First-principles data

[r2SCAN+D4] trigonal Ho₃AlC₃ [#156]: G = 15 GPa, modulus of elasticity = 42 GPa
[r2SCANh] tetragonal Zn₃₂PoO₁₆S₁₅ [#82]: theoretical Eg = 1.81 eV
[DFT-r2SCAN] monoclinic Pr₃Si₂S₈Cl(2 0 1̄) surface [#15] (remark: 4f levels left out): VBM depth below vacuum = 6.67 eV
[DFT-r2SCAN] LuY7Pd40Sn8 [I4/mmm], no spin: formation energy from the elements = -0.72 eV per atom